LaCu3Si2 (P6/mmm)
functional: r2SCAN meta-GGA
bulk modulus: 113 GPa

La12Bi3NbO28 (C2/m, monoclinic)
functional: r2SCANh
formation energy: -3.10 eV per atom

Zn3Bi4Sb2(010) surface (P-1, triclinic)
functional: r2SCAN+rVV10
surface energy: 0.39 J/m²

SmTh3N4 (R-3m, rhombohedral)
functional: r2SCAN meta-GGA
formation energy: -1.74 eV per atom